We ran r²SCAN on Th4YN5 in R-3m and found that its net magnetic moment μ is 0.0 μB per atom.
We ran r²SCAN on InAgMg2 in P4/mmm and found that its net magnetic moment μ is 0.0 μB per atom.
We ran r²SCAN+rVV10 on Tc3Mo2Nb in P-3m1 and found that its net magnetic moment μ is 0.0 μB per atom.
We ran r²SCAN+rVV10 on Ba3MgTe2S3 in P-62m and found that its net magnetic moment μ is 0.0 μB per atom.
When Y2Sr2NaAsS4 in C2/m is calculated with r²SCAN, the net magnetic moment μ is 0.0 μB per atom.
We ran r²SCAN on IrNiY2 in Fm-3m and found that its net magnetic moment μ is 0.0 μB per atom.
When ScH3 in R-3c is calculated with r²SCAN, the net magnetic moment μ is 0.0 μB per atom.
We ran r²SCAN+rVV10 on Zn2CdAs2 in P4_2/nmc and found that its net magnetic moment μ is 0.0 μB per atom.